Computed values

| Crystal | System | Theory | Remark | Vertical emission energy for radiative hole capture at charge state +2 [eV] | Optical ionization energy (vertical) for hole detrapping from charge +3 [eV] |
|---|---|---|---|---|---|
| baddeleyite-type HfO2 | nearest-neighbor v_O–C_O pair, on O bonded to 3 Hf at 2.08 Å on average and O bonded to 3 Hf at 2.08 Å on average, magnetization 1 μB per cell at charge +3 and 0 μB per cell at charge +2, not the lowest-energy form at charge +2 | DD-r2SCAN | it has rearranged away from the named sites; one charge is never the lowest (negative U); the host also self-traps holes; such values missed their lab check | 2.09 | 4.53 |